r2SCAN+rVV10 gives As2SO6 (P21212) a G of 14 GPa and an E-modulus of 36 GPa.

r2SCAN, for the best-conducting or the mean polarisation predicts that L21 GaMnCo2 (remark: above a zero of ε1 at 0.93 eV that is too damped to count) has a lowest plasmon resonance energy (max-conductivity or avg. polarization) of 16.10 eV.

DFT-r2SCAN predicts that Ta2HfN (P4/nmm) has a spectral width of the hyperbolic region of 0.00 eV, a CIELAB chroma C*ab of 7, a lightness in CIE L*a*b* colour space of 77, an a* of 6, a yellowness (b*) of 3 and a smallest principal value of ħω_p of 3.82 eV.

DFT-r2SCAN gives Zr2HfN (Cmc21) a cell volume per atom of 17.9 Å3/atom.

r2SCAN+rVV10 predicts that Hf3C2O (C2/m) has a spectral width of the hyperbolic region of 0.00 eV, a CIELAB chroma C*ab of 28, a lightness in CIE L*a*b* colour space of 74, an a* of 6, a yellowness (b*) of 27 and a smallest principal value of ħω_p of 3.95 eV.

the Bethe-Salpeter equation for an X-ray absorption spectrum (on r2SCAN's bands) predicts that In2Na2GeS6 (Cc) (remark: at one of S's 6 sites) has a S K-edge XANES first-peak cross section (BSE) of 0.27 Mb.

DFT-r2SCAN gives the (201) surface of Ag3Au2 (P-1) a specific surface energy of 0.92 J/m^2.

DFT-r2SCAN predicts that the (201) face of InHf (P4/mmm) has a workfunction of 3.97 eV.

DFT-r2SCAN predicts that the (100) face of B2AsP (I-42d) has an IP of 5.26 eV.

HSE06 with spin-orbit coupling, on the junction's k-mesh gives InZnAsSe (Pmn21) (plane: (1 0 0), donors: 5, acceptors: 5, bias: 0.3, permittivity: 19.1) a calculated energy gap Eg of the crystal forming the junction (spin-orbit interaction included) of 1.04 eV.

r2SCAN with the gap of HSE06, with independent particles gives GaScO3 (P63cm) a largest principal refractive index at 450 nm of 2.03.

r2SCAN+rVV10 gives SnIn2CdP4 (I-42m) a bulk modulus B of 69 GPa.

DD-r2SCANH with spin-orbit coupling gives ZrCaGeO5 (P-1) a calculated VBM–CBM gap of 7.06 eV.

DFT-HSE06 gives CsBeSbSe3 (Cmc21) a calculated smallest direct band-gap energy Eg,dir of 1.38 eV.

r2SCAN+U gives CrCaP2O7 (P-1) a largest atomic magnetic moment of 3.11 Bohr magnetons, a magnetization of 0.00 T and a magnetic energy difference ΔE = E_other − EFM (lowest-energy other order) of -9 meV per magnetic atom.

DFT-r2SCAN gives ZnCdHg2S4 (I-42m) a cell volume per atom of 24.1 Å3/atom.

r2SCAN+rVV10 gives In5PbSb3Te (P1) a heat of formation of -0.16 eV atom⁻¹.

DFT-r2SCAN predicts that Hf4TiC5 (I4/m) has a λ⟨ω²⟩ (r2SCAN) of 535 meV² and a logarithmic average phonon frequency ω_log of 37.6 meV.

r2SCAN0 gives Ga4CaO7 (C2/c) a calculated smallest direct band-gap energy Eg,dir of 5.69 eV, a calculated band-gap energy (incl. SOC) of 5.69 eV, a density of 4.47 g/cc and a signed distance to the hull of all other phases (positive above) of -5 meV per atom.

DFT-r2SCAN predicts that Ti4CO (Imma) (remark: the magnetic order is undecided) has a largest atomic magnetic moment of 0.12 Bohr magnetons, a magnetization of 0.12 T, a spin polarization ratio at the Fermi energy (absolute value) of 2 % and a magnetic energy difference ΔE = E_other − EFM (lowest-energy other order) of 3 meV per magnetic atom.

DFT-r2SCAN gives NbGe2 (P6222) an α²F-weighted log-average phonon energy from r2SCAN of 20.0 meV, a λL (clean limit, r2SCAN) of 74 nm, a clean-limit coherence length (r2SCAN) of 49 nm, a Fermi-surface variation of the superconducting energy gap Δ calculated with r2SCAN of 22 % and a λ⟨ω²⟩ (r2SCAN) of 324 meV².

r2SCAN+rVV10 gives ScAsTe (Pnma) a cell volume per atom of 22.2 Å3/atom.

DFT-HSE06 gives AlKTe2 (I4/mcm) a calculated smallest direct band-gap energy Eg,dir of 2.59 eV, a density of 4.06 g/cc and a signed distance to the hull of all other phases (positive above) of 11 meV per atom.

DFT-r2SCAN gives FeRe3 (P63/mmc) a cell volume per atom of 13.8 Å3/atom.